Simulation summary

PuH3 (space group P-3m1), Zr substituting for Pu, 1 in 12 | PBEsol | density of states within about 0.4 eV of the Fermi level 1.054 states/eV per atom | spin polarisation near the Fermi level 8.02 % | net spin moment of the cell 4.543 μB | largest spin moment on one atom 4.046 μB
Ti$_2$WCr$_3$ (space group P4/mmm) | PBEsol+SOC | net moment 0.25 μB/atom
ordered NbNiGe$_{0.5}$Si$_{0.5}$ (space group P4mm), Ta$_{Nb}$ center (next to 4 Ge, 4 Nb, 4 Ni and 1 Si), site fraction 1/8 | HSE06 | density of states within about 0.4 eV of the Fermi level 0.546 states/eV per atom
ScBiO3 (space group P-1), neutral O vacancy (next to 1 Bi and 1 Sc), 30-atom cell | r2SCAN | median energy of the optical transitions 5.890 eV